Simulation summary

We ran r²SCAN+rVV10 with HSE06 band edges on an O_As center in SrCa8As6 (R-3) and found that its number of unpaired electrons in the +1 charge state is 0.00, its number of unpaired electrons in the 0 charge state is 1 and its number of unpaired electrons in the -1 charge state is 0.00.

When a N_O center in BaCa2Si3O9 (P-1) (crystallographic site 2i, (x, y, z) = (0.14, 0.86, 0.35)) is calculated with r²SCAN with HSE06 band edges, the number of unpaired electrons in the +2 charge state is 1, the number of unpaired electrons in the +1 charge state is 0.00, the number of unpaired electrons in the 0 charge state is 1 and the number of unpaired electrons in the -1 charge state is 0.00.

When a Li_Zn center in clinopyroxene ZnSiO3 (atomic position 4e: 0, 0.77, 0.25) is calculated with r²SCAN with HSE06 band edges (remark: further charges may be stable), the number of unpaired electrons in the 0 charge state is 1 and the number of unpaired electrons in the -1 charge state is 0.00.

When a V_Mg center in Cu2MgSnTe4 (I-4) is calculated with r²SCAN+rVV10 with HSE06 band edges (remark: further charges may be stable), the number of unpaired electrons in the -1 charge state is 1 and the number of unpaired electrons in the -2 charge state is 0.00.